{"formula": "Ti5RhPd4 intermetallic", "sg": "P4/mmm, no. 123", "case": "(101) face, 8.4 Å thick film", "xc": "r2SCAN-L", "remark": "doubtful: it includes the strain energy of another functional's geometry", "surface energy [J/m2]": 2.02}
{"formula": "ordered SnS0.2Se0.8 (100) surface", "sg": "C2/m, no. 12", "case": "6.0 Å thick film", "xc": "GGA-PBEsol", "surface energy [J/m2]": 0.39}
{"formula": "magnesium nickel carbide Mg2Ni4C", "sg": "I41/amd, no. 141", "case": "(001) face, 11.2 Å thick film", "xc": "r²SCAN", "surface energy [J/m2]": 1.49}
{"formula": "Pb3Sn2S3Se2", "sg": "I4mm", "case": "(100) surface, 8.4 Å film", "xc": "HSE", "surface energy [J/m2]": 0.13}